Computed values

Compound & Symmetry & System & Method & Mean density of states in a window of roughly ±0.2 eV centred on E$_{F}$ [states/eV per atom] \\
\hline
molybdenum arsenide (MoAs$_{2}$) & I4/mmm & (100) slab, 6.7 Å slab & DFT-PBEsol & 0.575 \\